monoclinic ordered Ba₂Al₀.₅In₀.₅SnAs (Pm) / HSE06 / calculated band gap E_g 0.38 eV
rhombohedral Hf₂Nb₂WC₅ (R3m), point defect O_C (next to 3 Hf and 3 W), 1 in 20 / r2SCAN+D3(BJ)-ATM / average DOS within approximately ±0.4 eV of the Fermi level 0.276 states/eV per atom
tetragonal Zr₄Ni₄LiAg (P4/m) / HSE06 (remark: doubtful: it includes the strain energy of another functional's geometry) / formation energy -0.32 eV/atom
orthorhombic Mg₂SiO₄ (dimagnesium silicate) (Cmc2₁), point defect Ru_Mg (4-fold site), 1 in 12 / HSE06 / cell parameter a 2.767 Å / length of lattice vector b 9.427 Å / c-axis lattice parameter 9.430 Å / mean dopant–neighbour distance over the 4 closest atoms 2.052 Å / relative change in volume per atom 1.651 %
trigonal Cs₂BiF₆(101̄0) (P3̄m1), 5.6 Å film / PET-MAD-S 1.6 (machine-learned potential) / surface energy γ 0.23 J/m^2
monoclinic SrV₂MoO₈ (C2/m) / SevenNet-0 (machine-learned potential) / atomic volume 15.8 Å³/atom
orthorhombic Sr₂SiO₄ (distrontium silicate) (Fddd) / HSE06 / atomic volume 15.1 Å³/atom
rhombohedral SrNi₂V₂O₈ (R3̄) / PBEsol+DMFT / maximum PM-phase persistent d-shell moment 1.818 μ_B / largest instantaneous d-electron local moment 1.873 μ_B
trigonal ordered Mg₀.₂₅Cd₀.₇₅S₀.₇₅Se₀.₂₅ (P3m1), neutral point defect v_S (site 1 of 3), 32-atom cell, from the pure elements / r2SCAN+D3(BJ) (remark: doubtful: it includes the strain energy of another functional's geometry) / E_form 4.26 eV
tetragonal Mg₃IrAu₂ (P4/mmm) / optB86b-vdW (remark: doubtful: it includes the strain energy of another functional's geometry) / formation energy -0.53 eV/atom
monoclinic BaMoO₄ (barium molybdate(VI)) (C2/c), point defect Ge_Mo, 1 in 4 / LDA / total magnetization of the cell 2 μ_B / maximum site-projected spin moment 0.569 μ_B
rhombohedral La₂FeZnO₆ (R3̄) / AM05 / average DOS within approximately ±0.4 eV of the Fermi level 0.417 states/eV per atom / spin polarisation in the vicinity of the Fermi level -86.46 % / maximum site-projected spin moment 1.766 μ_B
GeO, P substituting for O in a sheet, 1 in 16 / PBEsol / work function Φ 5.07 eV
monoclinic LaScGeO₅ (C2/c) / PBEsol / average high-frequency dielectric constant 4.222 / n_avg (long-wavelength limit, mean over directions) 2.055
tetragonal Cs₃Au₂Br(110) (P4/mmm), 8.9 Å film / MS1 / calculated band gap E_g 2.37 eV
Hf2TiSe4Te2, sheet / PBEsol (remark: doubtful) / work function Φ 5.06 eV
AgCu5 (Amm2), (110) surface, 4.4 Å film / AM05 / average DOS within approximately ±0.2 eV of the Fermi level 0.269 states/eV per atom
monoclinic PdCuBr₆ (C2/m), free-standing 2D crystal, 1 layer / HSE12 / calculated band gap E_g 1.55 eV
tetragonal Ta₅Mo₂ (I4/mmm) / HSE06 / average DOS within approximately ±0.2 eV of the Fermi level 0.864 states/eV per atom
orthorhombic WRh₃(001) (Pmmn), 4.7 Å film / HSE06 (remark: doubtful: it includes the strain energy of another functional's geometry) / surface energy γ 2.63 J/m^2
GaAl2P2As (Cm), neutral Ga interstitial, 36-atom cell / PBEsol / calculated maximum bandgap in the neighbourhood of the Fermi energy 1.141 eV / calculated energy separation between the highest filled and lowest empty states 0.000 eV
tetragonal SrVAlS₄ (P4/nbm) / HSE06 / G_H 18.43 GPa / Young's modulus (Voigt–Reuss–Hill average) 47.17 GPa / elastic constant C11 55.86 GPa / elastic constant C12 19.96 GPa / elastic constant C13 17.49 GPa / elastic constant C33 112.0 GPa
Ba3HfSn2O9 (P-3m1) / PBEsol / K_0 158 GPa
In3AlSb4 (C2/m), (100) surface, 14.0 Å film / HSE06 (remark: doubtful: the cells may differ in a second way, such as a distortion that only some of them made, so their differences needn't come from the stated change) / work function Φ 4.01 eV
tetragonal SrIrGe₃(100) (I4mm), 6.7 Å film / SevenNet-0 (machine-learned potential) / surface energy γ 0.62 J/m^2
ordered Cd₀.₈Zn₀.₂S, (010)-oriented slab, about 10 Å thick ({110} on the underlying cubic axes), with Te for the outermost S / PBEsol / average nearest-neighbor distance ⟨d_NN⟩ 2.476 Å / out-of-plane distance between the outermost atoms 9.283 Å / d_NN between a substituted site and the rest of the film 2.711 Å
monoclinic Ba₃Au₄Cu₂ (C2/m) / PBEsol (remark: without LO-TO splitting) / ω_max(Γ) 166 cm⁻¹
monoclinic TlInTiF₆ (Cm), point defect S_F (site 3 of 4), 1 in 24 / r2SCAN / total magnetization of the cell 1 μ_B / maximum site-projected spin moment 0.200 μ_B
rhombohedral Sb₂ScAlO₆ (R3m) / PBEsol / G_H 40.00 GPa / Young's modulus (Voigt–Reuss–Hill average) 105.8 GPa / elastic constant C11 207.1 GPa / elastic constant C12 97.61 GPa / elastic constant C13 39.49 GPa / elastic constant C33 154.4 GPa
orthorhombic La₄Pt₂AuPb (Pmm2) / HSE12s / calculated band gap E_g 0.00 eV
trigonal RbTlS(112̄0) (P3m1), 6.4 Å film / r2SCAN+D3(BJ)-ATM / IP 3.98 eV
rhombohedral ordered Sn₀.₂₅Ge₀.₇₅(112̄0) (R3̄), 10.3 Å film / MACE-MPA-0 (machine-learned potential) / surface energy γ 0.57 J/m^2